Calculations on interstitial H near the Ge(001)/GeO$_2$ interface (0.8 Å into the amorphous GeO2 from interface 1, bonded to 1 O at charge +1, bonded to 1 O at charge -1, Fermi level at the VBM of Ge, against H2 molecules) with HISS (remark: one site in one model; not checked against measurements) yield an E$_f$ (q = +1) of -0.16 eV.
With rev-vdW-DF2, we obtain for PO* → O* + P* on Al/Sc-terminated Al$_3$Sc(111) (remark: this method missed its lab check; the saddle has no imaginary mode on a rigid slab) an E$_{TS}$ − E$_{IS}$, with the adsorbed reactant as initial state of 0.26 eV.